Computed values

Q: What does MS-PBEl give for Ba₄Ag₂N in P2₁/m, monoclinic?
A: The theoretical bandgap is 0.00 eV.

Task: estimate the DFT-r2SCAN result for a titanium dopant on a molybdenum site (site 1 of 2) in NbMo₅Ir₂ in P-4m2, tetragonal (1 in every 20 substituted).
Answer: cell length a 4.992 Å, length of lattice vector c 5.011 Å, mean dopant-site bond length (CN = 14) 2.902 Å and ΔV_atom/V_atom 0.055 %

Q: What does DFT-HSE06 give for a silicon dopant on a germanium site in La₃GeSe₂ in C2/m, monoclinic (1 in every 5 substituted)?
A: The ΔE_sub is 0.41 eV.

Task: estimate the DFT-r2SCAN result for In₂Al₃GaP₃As₃ in P1, triclinic.
Answer: energy of mixing ΔE_mix (reference states: In₂Ga₄P₃As₃ and In₂Al₄P₃As₃, both in space group P1) 3.751 meV/atom

Task: estimate the DFT-r2SCAN result for a neutral gallium antisite on the arsenic site (site 2 of 4) in InGa₄NAs₄ in Cm, monoclinic (30-site supercell).
Answer: average nearest-neighbor outward relaxation at the defect site -0.030 Å and largest host-atom relaxation distance 0.281 Å

Q: What does DFT-r2SCAN give for the (1 0 1) facet of RhIn₂ in I4/mcm, tetragonal (8.6 Å thin film) (remark: doubtful: it includes the strain energy of another functional's geometry)?
A: The E_surf is 0.85 J/m2.

Q: What does PBEsol+DMFT give for the (1 0 0) facet of lanthanum cobalt phosphide oxide in P4/nmm, tetragonal (5.8 Å thin film)?
A: The maximum dynamically screened moment of a d shell in the paramagnetic state is 0.148 μ_B, the instantaneous d-shell moment (maximum over sites) is 1.401 μ_B and the mass enhancement m*/m is 1.318.

Task: estimate the DFT-HSE06 result for a nickel dopant on an indium site in Nb₃In in Pm-3n, cubic (1 in every 8 substituted).
Answer: ΔE_sub 0.39 eV

Q: What does PET-OMat-S (machine-learned potential) give for a neutral zinc vacancy defect in Ca₂LaZn₂Ga₂ in R-3m, rhombohedral (28-site supercell, all Δμ = 0 relative to the elemental phases)?
A: The energy of formation is 1.13 eV.

Task: estimate the r2SCAN+D3(BJ) result for a sheet of VSn3SSe7 in Pm (2 layers).
Answer: conduction band minimum below the vacuum level 5.88 eV

Task: estimate the DFT-PBEsol result for the (1 0 1) facet of V₅RuFe₄ in P4/mmm, tetragonal (8.5 Å thin film) (remark: doubtful).
Answer: magnetic moment 0.14 μB/atom

Task: estimate the DFT-r2SCAN result for TaRh₅Ga₄ in P4/mmm, tetragonal.
Answer: volume 13.9 Å3/atom